[LAK + Boltzmann transport with a constant mean free path] γ2′-CdAu, relaxed using the r2SCAN functional, b the shortest axis and c the longest (remark: the same calculation in r2SCAN missed its lab check; the mean Hall coefficient's sign depends on the scattering that is assumed): ordinary Hall effect (OHE) coefficient in a weak a-axis magnetic field at 295 K (negative for electrons) = 0.522 ×10⁻¹⁰ m³/C, initial slope dρ_H/dB of the ordinary Hall resistivity for B ∥ b at 295 K (negative if electron-like) = -0.361 ×10⁻¹⁰ m³/C, weak-field ordinary Hall constant at 295 K for a c-axis field (positive if hole-like) = 0.408 ×10⁻¹⁰ m³/C, direction-averaged ordinary low-field Hall coefficient R_H at 295 K (negative for electrons) = 0.190 ×10⁻¹⁰ m³/C
[HSE06 + Boltzmann transport with a constant relaxation time] NaHg (Cmcm), r2SCAN structure, axes c < a < b (remark: the same calculation in r2SCAN missed its lab check on Hall coefficients for a constant mean free path; so anisotropic that a polycrystal's value can lie far from the mean): ordinary Hall effect (OHE) coefficient in a weak a-axis magnetic field at 295 K (negative for electrons) = -2.34 ×10⁻¹⁰ m³/C, initial slope dρ_H/dB of the ordinary Hall resistivity for B ∥ b at 295 K (negative if electron-like) = -2.67 ×10⁻¹⁰ m³/C, weak-field ordinary Hall constant at 295 K for a c-axis field (positive if hole-like) = -2.37 ×10⁻¹⁰ m³/C, direction-averaged ordinary low-field Hall coefficient R_H at 295 K (negative for electrons) = -2.46 ×10⁻¹⁰ m³/C